Simulation summary

We ran r2SCAN+rVV10 on the reaction Cu* + 2 Cl* + 2 SMe2(g) → Cu vacancy + CuCl2(SMe2)2(g) at a top Cu atom (originally bonded to 4 Cl) on CuCl2(001) (1.67 nm² cell) (remark: not checked against measurements; a lower magnetic state may exist) and found that its ΔE_overall per atom removed is 1.31 eV.

We ran r2SCAN+rVV10 on the etch reaction NiF2(s) + H2(g) → NiHF(g) + HF(g) of bulk NiF2 [P42/mnm] (remark: a structure isn't fully relaxed) and found that its ΔE_overall per atom removed is 4.54 eV.

We ran ωB97M-V//r2SCAN+rVV10 on the reaction Zr* + 4 F* + 3 C2H6(g) → Zr vacancy + ZrF(C2H5)3(g) + 3 HF(g) at a top Zr atom (originally bonded to 6 F) on amorphous ZrF4 (1.39 nm² cell) (remark: r2SCAN+rVV10 missed its lab check on which materials etch; one site of one small amorphous model) and found that its ΔE_overall per atom removed is 10.49 eV.

When the reaction Al* + 3 F* + DME(g) → Al vacancy + AlF3(DME)(g) (DME = 1,2-dimethoxyethane) at a top Al atom (originally bonded to 5 F) on 5-fold site of α-AlF3(01-12) (A = 1.92 nm² per surface cell) is calculated with HSE06-D3(BJ)//r2SCAN+rVV10 (remark: not checked against measurements), the ΔE_overall per atom removed is 3.66 eV.

When the etch reaction SrF2(s) + 2 PMe3(g) → SrF2(PMe3)2(g) of SrF2 (bulk) [Fm-3m] is calculated with HSE06-D3(BJ)//r2SCAN+rVV10 (remark: only r2SCAN+rVV10 has a lab check's verdict), the ΔE_overall per atom removed is 3.05 eV.

When the reaction Ba* + 2 F* + 2 Ga(NMe2)3(g) → Ba vacancy + Ba(NMe2)2(g) + 2 GaF(NMe2)2(g) at a top Ba atom (originally bonded to 7 F) on BaF2(111) surface (A = 1.48 nm² per surface cell) is calculated with ωB97M-V//r2SCAN+rVV10 (remark: r2SCAN+rVV10 missed its lab check on which materials etch), the ΔE_overall per atom removed is 8.27 eV.

When the reaction Zn* + 2 F* + PMe3(g) → ZnF2(PMe3)(g) at the added Zn atom (originally bonded to 5 F) on ZnF2(110) + 1 ZnF2 unit (A = 1.65 nm² per surface cell) is calculated with rev-vdW-DF2//r2SCAN+rVV10 (remark: not checked against measurements), the ΔE_overall per atom removed is 0.85 eV.

We ran HSE06-D3(BJ)//r2SCAN+rVV10 on the reaction Sc* + 3 F* + Ga(NMe2)3(g) → Sc vacancy + ScF2(NMe2)(g) + GaF(NMe2)2(g) at a top Sc atom (originally bonded to 6 F) on ScF3(100) at its sixfold site (1.62 nm² cell) (remark: r2SCAN+rVV10 missed its lab check on which materials etch; includes a rearrangement of the surface; the vacancy's form may be peculiar to r2SCAN+rVV10) and found that its ΔE_overall per atom removed is 5.56 eV.

We ran r2SCAN+rVV10 on the etch reaction 1/2 Fe2O3(s) + 3 Hhfac(g) → Fe(hfac)3(g) + 1.5 H2O(g) of Fe2O3 (bulk) [R-3c] (remark: another spin state is close in energy) and found that its ΔE_overall per atom removed is -0.22 eV.

When the reaction Y* + 3 F* + 3 HNMe2(g) → Y vacancy + Y(NMe2)3(g) + 3 HF(g) at a top Y atom (originally bonded to 3 O and 3 F) on fluorine-terminated bixbyite-type Y2O3(111) with a F surface density of 3.1 nm⁻² (A = 1.94 nm² per surface cell) is calculated with RPBE//r2SCAN+rVV10 (remark: r2SCAN+rVV10 missed its lab check on which materials etch), the ΔE_overall per atom removed is 10.68 eV.

When the reaction Al* + 3 F* + THF(g) → Al vacancy + AlF3(THF)(g) at a top Al atom (originally bonded to 3 F and 3 O) on fluorinated α-phase Al2O3(0001) with 10.2 F per square nanometre (rebuilt surface, 1.37 nm² simulation cell) is calculated with HSE06-D3(BJ)//r2SCAN+rVV10 (remark: not checked against measurements; the surface has many rebuilt forms, and lower ones may exist), the ΔE_overall per atom removed is 2.88 eV.

When the etch reaction GaF3(s) + 3 H2(g) → GaH3(g) + 3 HF(g) of GaF3 (bulk) [R-3c] is calculated with r2SCAN+rVV10, the ΔE_overall per atom removed is 4.88 eV.

We ran RPBE//r2SCAN+rVV10 on the etch reaction LaCl3(s) + en(g) → LaCl3(en)(g) (en = ethylenediamine) of LaCl3 (bulk) [P63/m] (remark: only r2SCAN+rVV10 has a lab check's verdict) and found that its ΔE_overall per atom removed is -0.01 eV.

When the reaction Hf* + 4 F* + CH3OH(g) → Hf vacancy + HfF3(OCH3)(g) + HF(g) at a top Hf atom (originally bonded to 6 F; already out on the surface, 6.3 Å from its lattice site) on fluorinated m-HfO2(-111) with 18.3 F/nm² (rebuilt surface, 1.31 nm² simulation cell) is calculated with rev-vdW-DF2//r2SCAN+rVV10 (remark: r2SCAN+rVV10 missed its lab check on which materials etch; the surface has many rebuilt forms, and lower ones may exist; the surface is metastable, as it has a lower form), the ΔE_overall per atom removed is 2.35 eV.

We ran HSE06-D3(BJ)//r2SCAN+rVV10 on the reaction In* + 3 F* + CF3COOH(g) → In vacancy + InF2(CF3COO)(g) + HF(g) at a top In atom (originally bonded to 6 F) on InF3(01-12) (1.17 nm² cell) (remark: r2SCAN+rVV10 missed its lab check on which materials etch) and found that its ΔE_overall per atom removed is 4.35 eV.

When the etch reaction SnF4(s) + 4 H2O(g) → Sn(OH)4(g) + 4 HF(g) of bulk SnF4 [I4/mmm] is calculated with HSE06-D3(BJ)//r2SCAN+rVV10 (remark: only r2SCAN+rVV10 has a lab check's verdict), the ΔE_overall per atom removed is 2.74 eV.

When the reaction In* + 3 F* + 2 iPrOH(g) → In vacancy + InF(OiPr)2(g) + 2 HF(g) at a top In atom (originally bonded to 3 O and 3 F) on fluorine-terminated bixbyite-type In2O3(111) with a F surface density of 3.4 nm⁻² (A = 1.78 nm² per surface cell) is calculated with rev-vdW-DF2//r2SCAN+rVV10 (remark: r2SCAN+rVV10 missed its lab check on which materials etch), the ΔE_overall per atom removed is 5.91 eV.

We ran HSE06-D3(BJ)//r2SCAN+rVV10 on the reaction Ca* + 2 F* + Ga(NMe2)3(g) → Ca vacancy + CaF(NMe2)(g) + GaF(NMe2)2(g) at a top Ca atom (originally bonded to 7 F) on CaF2(111) surface (A = 1.52 nm² per surface cell) (remark: r2SCAN+rVV10 missed its lab check on which materials etch) and found that its ΔE_overall per atom removed is 7.38 eV.

We ran rev-vdW-DF2//r2SCAN+rVV10 on the reaction Y* + 3 F* + Hhfac(g) → YF2(hfac)(g) + HF(g) at the added Y atom (originally bonded to 6 F) on YF3(010) with one added YF3 unit (1.66 nm² cell) (remark: r2SCAN+rVV10 missed its lab check on which materials etch) and found that its ΔE_overall per atom removed is 2.27 eV.

When the reaction Mn* + 2 Cl* + 2 CH3COOH(g) → Mn vacancy + Mn(CH3COO)2(g) + 2 HCl(g) at a top Mn atom (originally bonded to 5 Cl) on MnCl2(10-14) surface (A = 1.58 nm² per surface cell) is calculated with rev-vdW-DF2//r2SCAN+rVV10 (remark: r2SCAN+rVV10 missed its lab check on which materials etch), the ΔE_overall per atom removed is 2.68 eV.

We ran rev-vdW-DF2//r2SCAN+rVV10 on the reaction Hf* + 4 F* + Hacac(g) → Hf vacancy + HfF3(acac)(g) + HF(g) at a top Hf atom (originally bonded to 6 F) on HfF4(-111) (1.78 nm² cell) (remark: r2SCAN+rVV10 missed its lab check on which materials etch) and found that its ΔE_overall per atom removed is 2.17 eV.

We ran r2SCAN+rVV10 on the etch reaction CuCl(s) + NMe3(g) → CuCl(NMe3)(g) of bulk CuCl [F-43m] and found that its ΔE_overall per atom removed is 0.50 eV.

When the etch reaction W(s) + 3 CO(g) → W(CO)3(g) of bulk-phase W [Im-3m] is calculated with RPBE//r2SCAN+rVV10 (remark: not checked against measurements), the ΔE_overall per atom removed is 1.02 eV.

We ran ωB97M-V//r2SCAN+rVV10 on the reaction Sn* + 4 F* + SiBr4(g) → Sn vacancy + SnF3Br(g) + SiFBr3(g) at a top Sn atom (originally bonded to 5 O and 1 F) on surface-fluorinated rutile-type SnO2(110) with an areal F density of 9.3 nm⁻² (A = 1.29 nm² per surface cell) (remark: r2SCAN+rVV10 missed its lab check on which materials etch; sensitive to the slab's thickness) and found that its ΔE_overall per atom removed is 4.82 eV.